First-principles data

When F-43m InAs containing 5.6×10²⁰ cm⁻³ of Mn_In defects (3.12% of In sites) (periodically repeated neutral impurity, at the pure host's r2SCAN+rVV10 lattice constants, SOC not included) is calculated with TASK on r2SCAN geometries (remark: not checked against measurements), the Mn contribution to the conduction band minimum is 0.6 % and the minority-spin CBM minus majority-spin CBM is 0.046 eV.